First-principles data

Task: estimate the r²SCAN+rVV10 result for the reaction O-Sb(OEt)2* → O-Sb(OH)(OEt)* + CH2=CH2 (alkene elimination; following O-H* + Sb(OEt)3 → O-Sb(OEt)2* + EtOH; the grafted Sb is bonded to one O of the surface) on α-cristobalite SiO2(101) with 4.9 single Si-OH groups per nm² (lateral cell area of 1.63 nm²).
Answer: length of the shorter of the two newly formed O–H bonds in the product 0.96 Å and length of the longer of the two newly formed O–H bonds in the product 0.97 Å